low-density amorphous InGaZnO4 (5.24 g/cm³) with one O atom replaced by N, at the oxygen site bound to zinc at 2.02 and 2.04 Å and to indium at 2.22 and 2.23 Å prior to defect formation | DFT-HSE06 (remark: a learned potential made the glass; not checked against measurements, and a related check on crystals missed; a single hole may be bound too weakly; one site in one model; includes a lasting rearrangement of the glass) | effective correlation energy U -0.38 eV